{"formula": "Nb8InSb", "sg": "R-3m", "xc": "r²SCAN", "volume [Å³/atom]": 18.7}
{"formula": "Mg₆Hf₂N₆ClF", "sg": "Fm3̄m", "xc": "r²SCAN", "volume [Å³/atom]": 11.2}